Calculated properties

compound; symmetry; method; bulk modulus K [GPa]
YInSnBr6; P312; DFT-PBEsol; 15
Sc3NiZn2; P4/mmm; MACE-MPA-0 (machine-learned potential); 78
MnHfSb2; P-3m1; DFT-PBEsol; 74
Cs2MgCdSb2; P-4m2; DFT-PBEsol; 19
LaPdGeP; P4/nmm; PET-OMat-S (machine-learned potential); 80
AgAl2In3Se8; P-4; DFT-PBEsol; 34
Ti8Al2CN3O2; Cm; MACE-MPA-0 (machine-learned potential); 150
MgPdGa; I4mm; DFT-PBEsol; 93
Ga2Se3S2; Cm; PET-MAD-S 1.6 (machine-learned potential); 23
In7N2P3As2; Cm; MACE-MPA-0 (machine-learned potential); 69
MgIn2S2Te2; C2; DFT-HSE06; 28
La4CoTe2; I4/mmm; DFT-PBEsol; 59
Li2SrAg2P2; R-3m; PET-MAD-S 1.6 (machine-learned potential); 56
V4O2H7F; P1; PET-OMat-S (machine-learned potential); 62
Sc5Sb4Se; Immm; DFT-PBEsol; 75
Sc2Se2Te; Immm; DFT-PBEsol; 45
In3NPSb; Cm; DFT-PBEsol; 62
Ta2W2Mo; R-3m; EAM (force field); 250
ScInN2; Pmc2_1; DFT-PBEsol; 139
Na2PtSe2; Cmc2_1; DFT-PBEsol; 35
Nb2MoCo; Fm-3m; DFT-r2SCAN; 200
GeHfO3; R3m; DFT-PBEsol; 125
AlSiS3; P-31m; DFT-r2SCAN; 75
MgNb2Ir3; P4/mmm; PET-OMAD-S (machine-learned potential); 201